First-principles data

[r2SCAN meta-GGA] In3Al2AsSb4 [C2], P substituting for Sb (site 3 of 4), 1 in 12: energy of substitution = -0.46 eV
[r2SCAN+D3(BJ)] HfSe10Zr4 [C2/m], 2D sheet, 1-layer slab (remark: doubtful): electron band mass = 0.41 m0